Simulation summary

Mg<sub>2</sub>AgAlTe<sub>4</sub> in #121, Ti incorporated on the Al sublattice, 1/5 substitution / DFT (LDA) / total spin magnetic moment of the cell 0.999 Bohr magnetons / maximum site-projected spin moment 0.884 Bohr magnetons
Sn5Ge3Si4 in P3m1, N substituting for Ge (site 1 of 3), 1 in 9 / DFT (PBEsol) (remark: doubtful) / total spin magnetic moment of the cell 0.265 Bohr magnetons / maximum site-projected spin moment 0.017 Bohr magnetons
La2Pd2O5 in P42/m, Ag substituting for Pd, 1 in 8 / DFT (r2SCAN) / total spin magnetic moment of the cell 1 Bohr magnetons / maximum site-projected spin moment 0.339 Bohr magnetons
Ba<sub>7</sub>F<sub>12</sub>Cl<sub>2</sub> in #174, neutral F-site vacancy (next to 4 Ba and 5 F), 42 atoms per supercell / DFT (r2SCAN) / total spin magnetic moment of the cell 1 Bohr magnetons / maximum site-projected spin moment 0.045 Bohr magnetons
LaLuCu<sub>2</sub>O<sub>2</sub>Se<sub>2</sub> in #99, neutral Cu-on-Lu antisite, 32 atoms per supercell / WC (remark: doubtful: the moment doesn't fit the electron count, so bands are partly filled on this k-mesh) / total spin magnetic moment of the cell 0.910 Bohr magnetons / maximum site-projected spin moment 0.516 Bohr magnetons
Sr2ZnGe2OS6 in P-421m, Bi substituting for S (next to 1 Ge), 1 in 12 / HLE16 / total spin magnetic moment of the cell 0.999 Bohr magnetons / maximum site-projected spin moment 0.454 Bohr magnetons
CaGa<sub>4</sub>O<sub>7</sub> in #15, C incorporated on the O sublattice (site 2 of 4), 3.57% C doping / DFT (LDA) / total spin magnetic moment of the cell 2 Bohr magnetons / maximum site-projected spin moment 1.373 Bohr magnetons
Mg<sub>2</sub>CdZnO<sub>4</sub> in #123, neutral Cd-site vacancy, 32 atoms per supercell / MGGAC (remark: doubtful: the moment doesn't fit the electron count, so bands are partly filled on this k-mesh) / total spin magnetic moment of the cell 1.556 Bohr magnetons / maximum site-projected spin moment 0.268 Bohr magnetons
tetragonal perovskite SrHfO<sub>3</sub>, Rh incorporated on the Hf sublattice, 1/6 substitution / DD-r2SCANH / total spin magnetic moment of the cell 1 Bohr magnetons
CuBC4N4 in P-43m, Se substituting for N, 1 in 16 / r2SCAN+D3(BJ)-ATM / total spin magnetic moment of the cell 1 Bohr magnetons / maximum site-projected spin moment 0.398 Bohr magnetons
Sc<sub>5</sub>In<sub>3</sub>N<sub>8</sub> in #42, neutral Sc-site vacancy (site 4 of 4), 32 atoms per supercell / DFT (r2SCAN) (remark: doubtful: the moment doesn't fit the electron count, so bands are partly filled on this k-mesh) / total spin magnetic moment of the cell 2.612 Bohr magnetons / maximum site-projected spin moment 0.266 Bohr magnetons
Ga<sub>2</sub>Te<sub>5</sub> in #87, Ta incorporated on the Ga sublattice, 1/8 substitution / WC (remark: doubtful: the moment doesn't fit the electron count, so bands are partly filled on this k-mesh) / total spin magnetic moment of the cell 1.858 Bohr magnetons / maximum site-projected spin moment 0.923 Bohr magnetons
Al<sub>3</sub>As<sub>2</sub>Sb in #6, neutral As-site vacancy (site 4 of 4), 48 atoms per supercell / DFT (r2SCAN) / total spin magnetic moment of the cell 1 Bohr magnetons / maximum site-projected spin moment 0.135 Bohr magnetons
two-layer pseudowollastonite (CaSiO<sub>3</sub>) in #15, Fe incorporated on the Si sublattice (site 1 of 2), 1/6 substitution / r2SCAN+rVV10 / total spin magnetic moment of the cell 4 Bohr magnetons / maximum site-projected spin moment 2.935 Bohr magnetons
HfSnS<sub>4</sub> in #12, As incorporated on the S sublattice (next to 2 Hf and 1 Sn), 1/24 substitution / r2SCAN+rVV10 / total spin magnetic moment of the cell 1.005 Bohr magnetons / maximum site-projected spin moment 0.436 Bohr magnetons
KCu<sub>2</sub>BiCl<sub>6</sub> in #148, neutral Bi-site vacancy, 40 atoms per supercell / DFT (r2SCAN) / total spin magnetic moment of the cell 3 Bohr magnetons / maximum site-projected spin moment 0.348 Bohr magnetons
Fe<sub>2</sub>Ga<sub>2</sub>S<sub>5</sub>, Cr incorporated on the Fe sublattice in a sheet, 1/8 substitution / HISS (remark: not the ground state) / total spin magnetic moment of the cell 16 Bohr magnetons / maximum site-projected spin moment 3.517 Bohr magnetons
Na<sub>2</sub>Te<sub>2</sub>O<sub>7</sub> in #74, Ag incorporated on the Na sublattice (site 1 of 2), 1/8 substitution / r2SCAN+D3(BJ) / total spin magnetic moment of the cell 0.000 Bohr magnetons / maximum site-projected spin moment 0.000 Bohr magnetons
MnIn2HfO6 in R3, neutral In vacancy (site 2 of 2), 40-atom cell / BLYP / total spin magnetic moment of the cell 17 Bohr magnetons / maximum site-projected spin moment 4.413 Bohr magnetons
Sb<sub>2</sub>Se<sub>2</sub>Te in #166, W incorporated on the Sb sublattice, 1/14 substitution / DFT (LDA) / total spin magnetic moment of the cell 2.937 Bohr magnetons / maximum site-projected spin moment 1.414 Bohr magnetons
Ta<sub>2</sub>O<sub>5</sub> in #59, Cr incorporated on the Ta sublattice, 25% Cr doping / DFT (PBEsol) / total spin magnetic moment of the cell 1 Bohr magnetons
In<sub>3</sub>AlSe<sub>6</sub> in #8, Sn incorporated on the In sublattice (4-fold site), 1/12 substitution / r2SCAN+D3(BJ) (remark: doubtful) / total spin magnetic moment of the cell 0.372 Bohr magnetons / maximum site-projected spin moment 0.058 Bohr magnetons
Ca<sub>3</sub>Y<sub>3</sub>AgS<sub>8</sub> in #166, neutral Y-site vacancy, 30 atoms per supercell / r2SCAN+rVV10 / total spin magnetic moment of the cell 1 Bohr magnetons / maximum site-projected spin moment 0.242 Bohr magnetons
chalcopyrite MgSiAs<sub>2</sub>, Pt incorporated on the Si sublattice, 1/16 substitution / PBEsol+SOC (remark: doubtful: the moment doesn't fit the electron count, so bands are partly filled on this k-mesh) / total spin magnetic moment of the cell 1.38 Bohr magnetons / maximum site-projected spin moment 0.286 Bohr magnetons / maximum absolute site-resolved orbital moment m<sub>orb</sub> 0.028 Bohr magnetons
Mg<sub>2</sub>CdZn<sub>2</sub>Se<sub>5</sub> in #119, neutral Mg-site vacancy, 30 atoms per supercell / DFT (r2SCAN) / total spin magnetic moment of the cell 1.981 Bohr magnetons / maximum site-projected spin moment 0.274 Bohr magnetons
hexagonal Ga<sub>2</sub>S<sub>3</sub>, C incorporated on the S sublattice (site 3 of 3), 1/18 substitution / DFT (PBEsol) / total spin magnetic moment of the cell 2 Bohr magnetons / maximum site-projected spin moment 1.037 Bohr magnetons
In<sub>3</sub>PAs<sub>2</sub> in #6, Fe incorporated on the In sublattice (site 3 of 6), 16.7% Fe doping / r2SCAN+rVV10 (remark: doubtful: the moment doesn't fit the electron count, so bands are partly filled on this k-mesh) / total spin magnetic moment of the cell 4.127 Bohr magnetons / maximum site-projected spin moment 3.411 Bohr magnetons
wolframite InTaO<sub>4</sub>, La incorporated on the Ta sublattice, 1/4 substitution / GAM / total spin magnetic moment of the cell 2 Bohr magnetons / maximum site-projected spin moment 0.329 Bohr magnetons
TiHf<sub>2</sub>NbO<sub>8</sub> in #35, neutral Nb-on-Hf antisite (site 1 of 2), 24 atoms per supercell / HISS / total spin magnetic moment of the cell 1 Bohr magnetons / maximum site-projected spin moment 0.752 Bohr magnetons
Fe<sub>2</sub>ZrO<sub>5</sub> in #63, neutral Fe-site vacancy, 48 atoms per supercell / DFT (r2SCAN) / total spin magnetic moment of the cell 2 Bohr magnetons / maximum site-projected spin moment 4.005 Bohr magnetons
HfSnS<sub>3</sub>Se in #44, P incorporated on the S sublattice (site 1 of 3), 1/12 substitution / DFT (r2SCAN) (remark: doubtful) / total spin magnetic moment of the cell 0.333 Bohr magnetons / maximum site-projected spin moment 0.143 Bohr magnetons
Na2MgC2O6 in R-3, neutral Mg vacancy, 44-atom cell / DFT (PBEsol) / total spin magnetic moment of the cell 2 Bohr magnetons / maximum site-projected spin moment 0.089 Bohr magnetons